Computed values

orthorhombic Fe14AlGa (#65) was studied in r2SCAN, where its ΔH_f equals -0.06 eV/atom. monoclinic nickel germanide (#12) was studied in PBEsol, where its ΔH_f equals -0.25 eV/atom. tetragonal Ca3In2O6 (#139) was studied in r2SCAN+rVV10 (remark: doubtful: it includes the strain energy of another functional's geometry), where its ΔH_f equals -2.45 eV/atom. Within revTPSS, orthorhombic Tl2ZnS2 (#72) (remark: doubtful: it includes the strain energy of another functional's geometry) is found to have a ΔH_f of -0.43 eV/atom. hexagonal CuPd6Sb2 (#189) was studied in PET-OMat-S (machine-learned potential), where its ΔH_f equals -0.31 eV/atom. Within HSE06, Rb3KCu2Sb2 (Pm) is found to have a ΔH_f of -0.39 eV/atom. Within r2SCAN, Na2SnI4 (Cmmm) is found to have a ΔH_f of -1.22 eV/atom. Within r2SCAN+D3(BJ)-ATM, trigonal Ti4Si2CN (#164) is found to have a ΔH_f of -1.14 eV/atom.